formula; space group; case; method; nearest-neighbour Si–Al distance, charge state +2 [Å]; nearest-neighbour Si–Al distance, charge state +1 [Å]; nearest-neighbour Si–As distance, charge state 0 [Å]
Al8SbAs7; F-43m; interstitial Si, an ordered alloy; r2SCAN; 2.62; 2.47; 2.51